amorphous InGaZnO₄ generated with a cooling rate of 3 K/ps, O atom (bonded to 1 In, 1 Ga and 1 Zn; 3.98 Å from the defect) at interstitial H (charge +1; as a hydroxyl; nearest metals Zn at 2.4 Å, Zn at 2.4 Å, In at 2.6 Å, Zn at 2.7 Å and In at 2.9 Å) by r²SCAN (remark: such values missed their lab check; a learned potential made the glass) → ¹⁷O QCC (C_Q) 5.58 MHz, ηQ 0.57
Co(EtCp) adsorbed on Si-terminated CoSi2(111) by optB88-vdW//rev-vdW-DF2 (remark: the same calculation in rev-vdW-DF2 missed its lab check) → formation energy relative to Co(s), CH₄(g) and H₂(g) 5.07 eV